polar orthorhombic (Pca21) HfO<sub>2</sub> with La on 6.25% of the cation sites and Ta on 6.25% of the cation sites ((001) film at 0% biaxial strain, one quasi-random Hf28La2Ta2O64 cell, uniform polarization reversal with oxygen crossing the cation planes, through Pbcm) was studied in r²SCAN+rVV10 (remark: this method missed its lab check; real films switch at far lower fields), where its intrinsic E<sub>c</sub> from the steepest slope of the path (forward) equals 17.4 MV/cm and its backward-switching intrinsic E<sub>c</sub>, from the steepest gradient of the energy–polarization path equals 16.9 MV/cm.
Within DFT (r2SCAN), polar orthorhombic (Pca21) Hf<sub>0.5</sub>Zr<sub>0.5</sub>O<sub>2</sub> with La on 6.25% of the cation sites and Ta on 6.25% of the cation sites ((001) film at 0% biaxial strain, one quasi-random Hf14Zr14La2Ta2O64 cell, uniform polarization reversal with oxygen crossing the cation planes, through Pbcm) (remark: the same calculation in r2SCAN+rVV10 missed its lab check; real films switch at far lower fields) is found to have an intrinsic E<sub>c</sub> from the steepest slope of the path (forward) of 16.7 MV/cm and a backward-switching intrinsic E<sub>c</sub>, from the steepest gradient of the energy–polarization path of 16.1 MV/cm.
polar orthorhombic (Pca21) ZrO2 with Ge on 3.12% of the cation sites and Ti on 3.12% of the cation sites (stress-free, one quasi-random Zr30GeTiO64 cell, uniform polarization reversal with oxygen crossing the cation planes, through Pbcm) was studied in r²SCAN+rVV10 (remark: this method missed its lab check; real films switch at far lower fields), where its intrinsic E<sub>c</sub> from the steepest slope of the path (forward) equals 14.5 MV/cm and its backward-switching intrinsic E<sub>c</sub>, from the steepest gradient of the energy–polarization path equals 14.6 MV/cm.
Within DFT (LDA), Ca-Hf co-doped wurtzite AlN with 8.33% Ca and 8.33% Hf on the cation sites ((0001) film at -1% biaxial strain, one quasi-random Al40Ca4Hf4N48 cell, uniform polarization reversal through the layered hexagonal structure) (remark: the same calculation in r2SCAN+rVV10 missed its lab check; real films switch at far lower fields) is found to have an intrinsic E<sub>c</sub> from the steepest slope of the path (forward) of 33.7 MV/cm and a backward-switching intrinsic E<sub>c</sub>, from the steepest gradient of the energy–polarization path of 32.1 MV/cm.
Within DFT (LDA), polar Pca2₁ ZrO<sub>2</sub> containing Tm on 6.25% of cation sites together with compensating O-site vacancies on 1.56% of O sites (stress-free, one quasi-random Zr30Tm2O63 cell, uniform polarization reversal with oxygen crossing the cation planes, through Pbcm) (remark: the same calculation in r2SCAN+rVV10 missed its lab check; real films switch at far lower fields) is found to have an intrinsic E<sub>c</sub> from the steepest slope of the path (forward) of 16.2 MV/cm and a backward-switching intrinsic E<sub>c</sub>, from the steepest gradient of the energy–polarization path of 14.8 MV/cm.
Within DFT (r2SCAN), wurtzite-type Al<sub>0.75</sub>Sc<sub>0.25</sub>N doped with calcium on 2.08% of the cation sites and oxygen on 2.08% of the anion sites (stress-free, one quasi-random Al35Sc12CaN47O cell, uniform polarization reversal through the layered hexagonal structure) (remark: the same calculation in r2SCAN+rVV10 missed its lab check; real films switch at far lower fields) is found to have an intrinsic E<sub>c</sub> from the steepest slope of the path (forward) of 18.7 MV/cm and a backward-switching intrinsic E<sub>c</sub>, from the steepest gradient of the energy–polarization path of 18.3 MV/cm.
Within DFT (LDA), polar orthorhombic (Pca21) Hf<sub>0.5</sub>Zr<sub>0.5</sub>O<sub>2</sub> with Y on 6.25% of the cation sites and Ta on 6.25% of the cation sites ((001) film at -2% biaxial strain, one quasi-random Hf14Zr14Y2Ta2O64 cell, uniform polarization reversal with the polar and spacer layers swapping roles) (remark: the same calculation in r2SCAN+rVV10 missed its lab check; real films switch at far lower fields) is found to have an intrinsic E<sub>c</sub> from the steepest slope of the path (forward) of 12.8 MV/cm and a backward-switching intrinsic E<sub>c</sub>, from the steepest gradient of the energy–polarization path of 13.2 MV/cm.
Within DFT (PBEsol), Ce-doped polar orthorhombic ZrO<sub>2</sub> (Pca2₁) with Ce on 12.5% of cation sites ((111) film at 0% biaxial strain, one quasi-random Zr28Ce4O64 cell, uniform polarization reversal with oxygen crossing the cation planes, through Pbcm) (remark: the same calculation in r2SCAN+rVV10 missed its lab check; real films switch at far lower fields) is found to have an intrinsic E<sub>c</sub> from the steepest slope of the path (forward) of 13.7 MV/cm and a backward-switching intrinsic E<sub>c</sub>, from the steepest gradient of the energy–polarization path of 13.7 MV/cm.
Within DFT (LDA), Sn-doped polar orthorhombic HfO<sub>2</sub> (Pca2₁) with Sn on 6.25% of cation sites ((001) film at -2% biaxial strain, one quasi-random Hf30Sn2O64 cell, uniform polarization reversal through the tetragonal structure) (remark: the same calculation in r2SCAN+rVV10 missed its lab check; real films switch at far lower fields) is found to have an intrinsic E<sub>c</sub> from the steepest slope of the path (forward) of 19.2 MV/cm and a backward-switching intrinsic E<sub>c</sub>, from the steepest gradient of the energy–polarization path of 19.7 MV/cm.
polar Pca2₁ Hf<sub>0.25</sub>Zr<sub>0.75</sub>O<sub>2</sub> containing La on 6.25% of cation sites together with compensating O-site vacancies on 1.56% of O sites (stress-free, one quasi-random Zr23Hf7La2O63 cell, uniform polarization reversal with the polar and spacer layers swapping roles) was studied in DFT (LDA) (remark: the same calculation in r2SCAN+rVV10 missed its lab check; real films switch at far lower fields), where its intrinsic E<sub>c</sub> from the steepest slope of the path (forward) equals 8.4 MV/cm and its backward-switching intrinsic E<sub>c</sub>, from the steepest gradient of the energy–polarization path equals 3.4 MV/cm.
polar Pca2₁ Hf<sub>0.5</sub>Zr<sub>0.5</sub>O<sub>2</sub> containing Zn on 3.12% of cation sites together with compensating O-site vacancies on 1.56% of O sites ((111) film at +2% biaxial strain, one quasi-random Zr16Hf15ZnO63 cell, uniform polarization reversal through the tetragonal structure) was studied in DFT (PBEsol) (remark: the same calculation in r2SCAN+rVV10 missed its lab check; the tetragonal structure is distorted; real films switch at far lower fields), where its intrinsic E<sub>c</sub> from the steepest slope of the path (forward) equals 9.4 MV/cm and its backward-switching intrinsic E<sub>c</sub>, from the steepest gradient of the energy–polarization path equals 6.7 MV/cm.
Ca-Zr co-doped wurtzite AlN with 16.7% Ca and 16.7% Zr on the cation sites ((0001) film at +2% biaxial strain, one quasi-random Al32Ca8Zr8N48 cell, uniform polarization reversal through the layered hexagonal structure) was studied in DFT (LDA) (remark: the same calculation in r2SCAN+rVV10 missed its lab check; real films switch at far lower fields), where its intrinsic E<sub>c</sub> from the steepest slope of the path (forward) equals 17.4 MV/cm and its backward-switching intrinsic E<sub>c</sub>, from the steepest gradient of the energy–polarization path equals 17.1 MV/cm.
Within DFT (r2SCAN), polar orthorhombic (Pca21) Hf0.5Zr0.5O2 with Ag on 6.25% of the cation sites and compensating vacancies on 4.69% of the O sites (stress-free, one quasi-random Hf15Zr15Ag2O61 cell, uniform polarization reversal through the tetragonal structure) (remark: the same calculation in r2SCAN+rVV10 missed its lab check; the tetragonal structure is distorted; real films switch at far lower fields) is found to have an intrinsic E<sub>c</sub> from the steepest slope of the path (forward) of 8.6 MV/cm and a backward-switching intrinsic E<sub>c</sub>, from the steepest gradient of the energy–polarization path of 18.8 MV/cm.
Be-Sn co-doped wurtzite GaN with 8.33% Be and 8.33% Sn on the cation sites (stress-free, one quasi-random Ga40Be4Sn4N48 cell, uniform polarization reversal through the layered hexagonal structure) was studied in DFT (r2SCAN) (remark: the same calculation in r2SCAN+rVV10 missed its lab check; real films switch at far lower fields), where its intrinsic E<sub>c</sub> from the steepest slope of the path (forward) equals 34.1 MV/cm and its backward-switching intrinsic E<sub>c</sub>, from the steepest gradient of the energy–polarization path equals 33.8 MV/cm.
Pca2₁ HfO<sub>2</sub> with 3.12% Al on cation sites and 1.56% H on anion sites (stress-free, one quasi-random Hf31AlO63H cell, uniform polarization reversal with oxygen crossing the cation planes, through Pbcm) was studied in r²SCAN+rVV10 (remark: this method missed its lab check; real films switch at far lower fields), where its intrinsic E<sub>c</sub> from the steepest slope of the path (forward) equals 18.4 MV/cm and its backward-switching intrinsic E<sub>c</sub>, from the steepest gradient of the energy–polarization path equals 14.8 MV/cm.
Within DFT (r2SCAN), Pca2₁ Hf<sub>0.5</sub>Zr<sub>0.5</sub>O<sub>2</sub> with 12.5% Y on cation sites and 6.25% F on anion sites (stress-free, one quasi-random Hf14Zr14Y4O60F4 cell, uniform polarization reversal through the tetragonal structure) (remark: the same calculation in r2SCAN+rVV10 missed its lab check; the tetragonal structure is distorted; real films switch at far lower fields) is found to have an intrinsic E<sub>c</sub> from the steepest slope of the path (forward) of 12.0 MV/cm and a backward-switching intrinsic E<sub>c</sub>, from the steepest gradient of the energy–polarization path of 12.8 MV/cm.
Al,Gd-codoped polar orthorhombic (Pca2_1) Hf<sub>0.5</sub>Zr<sub>0.5</sub>O<sub>2</sub> with Al on 3.12% and Gd on 3.12% of the cation sites and compensating vacancies on 1.56% of the O sites (stress-free, one quasi-random Hf15Zr15AlGdO63 cell, uniform polarization reversal through the tetragonal structure) was studied in DFT (r2SCAN) (remark: the same calculation in r2SCAN+rVV10 missed its lab check; real films switch at far lower fields), where its intrinsic E<sub>c</sub> from the steepest slope of the path (forward) equals 9.2 MV/cm and its backward-switching intrinsic E<sub>c</sub>, from the steepest gradient of the energy–polarization path equals 7.8 MV/cm.
Within DFT (LDA), wurtzite AlN:Hf with 6.25% cation-site substitution and 2.08% of cation sites vacant for charge compensation ((0001) film at -3% biaxial strain, one quasi-random Al44Hf3N48 cell, uniform polarization reversal through the layered hexagonal structure) (remark: the same calculation in r2SCAN+rVV10 missed its lab check; real films switch at far lower fields) is found to have an intrinsic E<sub>c</sub> from the steepest slope of the path (forward) of 43.0 MV/cm and a backward-switching intrinsic E<sub>c</sub>, from the steepest gradient of the energy–polarization path of 43.0 MV/cm.
Within r²SCAN+rVV10, polar Pca2₁ Hf<sub>0.5</sub>Zr<sub>0.5</sub>O<sub>2</sub> containing Sr on 3.12% of cation sites together with compensating O-site vacancies on 1.56% of O sites ((001) film at +1% biaxial strain, one quasi-random Zr16Hf15SrO63 cell, uniform polarization reversal with the polar and spacer layers swapping roles) (remark: this method missed its lab check; real films switch at far lower fields) is found to have an intrinsic E<sub>c</sub> from the steepest slope of the path (forward) of 21.1 MV/cm and a backward-switching intrinsic E<sub>c</sub>, from the steepest gradient of the energy–polarization path of 11.7 MV/cm.
Within DFT (PBEsol), Ca-doped wurtzite ZnO with Ca on 8.33% of cation sites ((0001) film at +1% biaxial strain, one quasi-random Zn44Ca4O48 cell, uniform polarization reversal through the layered hexagonal structure) (remark: the same calculation in r2SCAN+rVV10 missed its lab check; real films switch at far lower fields) is found to have an intrinsic E<sub>c</sub> from the steepest slope of the path (forward) of 21.3 MV/cm and a backward-switching intrinsic E<sub>c</sub>, from the steepest gradient of the energy–polarization path of 21.3 MV/cm.
Within DFT (r2SCAN), Mg-Ge co-doped wurtzite GaN with 8.33% Mg and 8.33% Ge on the cation sites (stress-free, one quasi-random Ga40Mg4Ge4N48 cell, uniform polarization reversal through the layered hexagonal structure) (remark: the same calculation in r2SCAN+rVV10 missed its lab check; real films switch at far lower fields) is found to have an intrinsic E<sub>c</sub> from the steepest slope of the path (forward) of 40.3 MV/cm and a backward-switching intrinsic E<sub>c</sub>, from the steepest gradient of the energy–polarization path of 40.3 MV/cm.
Within r²SCAN+rVV10, polar orthorhombic (Pca21) ZrO2 ((101) film at +3% biaxial strain, uniform polarization reversal with the polar and spacer layers swapping roles) (remark: this method missed its lab check; real films switch at far lower fields) is found to have an intrinsic E<sub>c</sub> from the steepest slope of the path (forward) of 3.7 MV/cm and a backward-switching intrinsic E<sub>c</sub>, from the steepest gradient of the energy–polarization path of 3.6 MV/cm.
Within DFT (r2SCAN), polar Pca2₁ Hf<sub>0.5</sub>Zr<sub>0.5</sub>O<sub>2</sub> containing Lu on 6.25% of cation sites together with compensating O-site vacancies on 1.56% of O sites ((001) film at +2% biaxial strain, one quasi-random Hf15Zr15Lu2O63 cell, uniform polarization reversal with the polar and spacer layers swapping roles) (remark: the same calculation in r2SCAN+rVV10 missed its lab check; real films switch at far lower fields) is found to have an intrinsic E<sub>c</sub> from the steepest slope of the path (forward) of 30.8 MV/cm and a backward-switching intrinsic E<sub>c</sub>, from the steepest gradient of the energy–polarization path of 24.4 MV/cm.
Within DFT (PBEsol), Pca2₁ ZrO<sub>2</sub> with 6.25% La on cation sites and 3.12% Cl on anion sites (stress-free, one quasi-random Zr30La2O62Cl2 cell, uniform polarization reversal with oxygen crossing the cation planes, through Pbcm) (remark: the same calculation in r2SCAN+rVV10 missed its lab check; real films switch at far lower fields) is found to have an intrinsic E<sub>c</sub> from the steepest slope of the path (forward) of 13.3 MV/cm and a backward-switching intrinsic E<sub>c</sub>, from the steepest gradient of the energy–polarization path of 11.7 MV/cm.
Be-Hf co-doped wurtzite GaN with 16.7% Be and 16.7% Hf on the cation sites (stress-free, one quasi-random Ga32Be8Hf8N48 cell, uniform polarization reversal through the layered hexagonal structure) was studied in r²SCAN+rVV10 (remark: this method missed its lab check; real films switch at far lower fields), where its intrinsic E<sub>c</sub> from the steepest slope of the path (forward) equals 25.5 MV/cm and its backward-switching intrinsic E<sub>c</sub>, from the steepest gradient of the energy–polarization path equals 24.9 MV/cm.
Within DFT (PBEsol), polar orthorhombic (Pca21) ZrO2 with Ba on 6.25% of the cation sites and compensating vacancies on 3.12% of the O sites ((001) film at +2% biaxial strain, one quasi-random Zr30Ba2O62 cell, uniform polarization reversal with oxygen crossing the cation planes, through Pbcm) (remark: the same calculation in r2SCAN+rVV10 missed its lab check; real films switch at far lower fields) is found to have an intrinsic E<sub>c</sub> from the steepest slope of the path (forward) of 14.8 MV/cm and a backward-switching intrinsic E<sub>c</sub>, from the steepest gradient of the energy–polarization path of 14.7 MV/cm.
wurtzite AlN with Y on 16.7% of the cation sites, with the dopants confined to every second basal plane (stress-free, Al40Y8N48 cell, uniform polarization reversal through the layered hexagonal structure) was studied in DFT (LDA) (remark: the same calculation in r2SCAN+rVV10 missed its lab check; real films switch at far lower fields), where its intrinsic E<sub>c</sub> from the steepest slope of the path (forward) equals 26.1 MV/cm and its backward-switching intrinsic E<sub>c</sub>, from the steepest gradient of the energy–polarization path equals 26.1 MV/cm.
Within DFT (PBEsol), polar Pca2₁ Hf<sub>0.5</sub>Zr<sub>0.5</sub>O<sub>2</sub> containing Ca on 6.25% of cation sites together with compensating O-site vacancies on 3.12% of O sites ((111) film at +2% biaxial strain, one quasi-random Hf15Zr15Ca2O62 cell, uniform polarization reversal with oxygen crossing the cation planes, through Pbcm) (remark: the same calculation in r2SCAN+rVV10 missed its lab check; real films switch at far lower fields) is found to have an intrinsic E<sub>c</sub> from the steepest slope of the path (forward) of 18.6 MV/cm and a backward-switching intrinsic E<sub>c</sub>, from the steepest gradient of the energy–polarization path of 18.0 MV/cm.
Ca-Sn co-doped wurtzite AlN with 16.7% Ca and 16.7% Sn on the cation sites (stress-free, one quasi-random Al32Ca8Sn8N48 cell, uniform polarization reversal through the layered hexagonal structure) was studied in r²SCAN+rVV10 (remark: this method missed its lab check; real films switch at far lower fields), where its intrinsic E<sub>c</sub> from the steepest slope of the path (forward) equals 29.7 MV/cm and its backward-switching intrinsic E<sub>c</sub>, from the steepest gradient of the energy–polarization path equals 27.5 MV/cm.
polar orthorhombic (Pca21) HfO2 with Ca on 3.12% of the cation sites and W on 3.12% of the cation sites (stress-free, one quasi-random Hf30CaWO64 cell, uniform polarization reversal with the polar and spacer layers swapping roles) was studied in r²SCAN+rVV10 (remark: this method missed its lab check; another path to the same state is lower; real films switch at far lower fields), where its intrinsic E<sub>c</sub> from the steepest slope of the path (forward) equals 12.7 MV/cm and its backward-switching intrinsic E<sub>c</sub>, from the steepest gradient of the energy–polarization path equals 13.5 MV/cm.
Within DFT (PBEsol), polar orthorhombic (Pca21) HfO<sub>2</sub> with Al on 12.5% of the cation sites and Mo on 6.25% of the cation sites (stress-free, one quasi-random Hf26Al4Mo2O64 cell, uniform polarization reversal through the tetragonal structure) (remark: the same calculation in r2SCAN+rVV10 missed its lab check; the tetragonal structure is distorted; real films switch at far lower fields) is found to have an intrinsic E<sub>c</sub> from the steepest slope of the path (forward) of 10.5 MV/cm and a backward-switching intrinsic E<sub>c</sub>, from the steepest gradient of the energy–polarization path of 16.5 MV/cm.
Within DFT (LDA), polar orthorhombic (Pca21) HfO2 with Y on 3.12% of the cation sites and H on 1.56% of the anion sites (stress-free, one quasi-random Hf31YO63H cell, uniform polarization reversal with the polar and spacer layers swapping roles) (remark: the same calculation in r2SCAN+rVV10 missed its lab check; another path to the same state is lower; real films switch at far lower fields) is found to have an intrinsic E<sub>c</sub> from the steepest slope of the path (forward) of 22.3 MV/cm and a backward-switching intrinsic E<sub>c</sub>, from the steepest gradient of the energy–polarization path of 20.8 MV/cm.